MACE-MPA-0+D3(BJ) (machine-learned potential) gives LiLa2AuO2Se2 [P-4m2] a bulk modulus B_0 of 71 GPa.
MACE-MPA-0 (machine-learned potential) gives MgBeZn2O4 [I-42m] a bulk modulus B_0 of 130 GPa.
r²SCAN predicts that BaAl2Sn2O8 [P-3] has a bulk modulus B_0 of 77 GPa.
GGA-PBEsol predicts that RbMg3CdP3 [Pmm2] has a bulk modulus B_0 of 31 GPa.
r²SCAN gives LaAu4Ag [F-43m] a bulk modulus B_0 of 115 GPa.
WC predicts that Li4TiS4 [I-42m] has a bulk modulus B_0 of 25 GPa.
rev-vdW-DF2 gives Se2Te [C2] a bulk modulus B_0 of 30 GPa.
MACE-MPA-0 (machine-learned potential) gives CuGe2As3 [Cc] a bulk modulus B_0 of 54 GPa.
rVV10 gives C8H6Se2 [P2_1/c] a bulk modulus B_0 of 13 GPa.
MACE-MPA-0 (machine-learned potential) gives Cu3Co5 [Pmm2] a bulk modulus B_0 of 169 GPa.
GGA-PBEsol gives MoRuSi [P-6m2] (keeping the MoRuGe lattice) a bulk modulus B_0 of 224 GPa.
r²SCAN gives ordered InP0.25As0.75 [Amm2] a bulk modulus B_0 of 60 GPa.
HSE gives PdAg [Pmmn] a bulk modulus B_0 of 124 GPa.
GGA-PBEsol gives ZnInSbSe [R3m] a bulk modulus B_0 of 47 GPa.
MACE-MPA-0 (machine-learned potential) predicts that NbFeBC [P4/nmm] has a bulk modulus B_0 of 193 GPa.
r²SCAN gives TiPdSi [P6_3mc] a bulk modulus B_0 of 158 GPa.
PET-OMAD-S (machine-learned potential) gives AgCuHgZrS4 [I-4] a bulk modulus B_0 of 68 GPa.
MACE-MPA-0 (machine-learned potential) gives Mg2SeTe [Cm] (Cm order) a bulk modulus B_0 of 40 GPa.
PET-OMat-S (machine-learned potential) gives Fe3PdNi12 [P4/mmm] a bulk modulus B_0 of 179 GPa.
MACE-MPA-0 (machine-learned potential) predicts that Cu2ZnSiS4 [Ama2] has a bulk modulus B_0 of 76 GPa.
GGA-PBEsol predicts that V3PtN [Pm-3m] has a bulk modulus B_0 of 273 GPa.
EAM (force field) predicts that MgZr6Al [Cmmm] (Cmmm order) has a bulk modulus B_0 of 95 GPa.
HSE gives La2Rh3Zn [R-3m] a bulk modulus B_0 of 111 GPa.
PET-OMat-S (machine-learned potential) gives Cr7Ge [Pm-3] a bulk modulus B_0 of 219 GPa.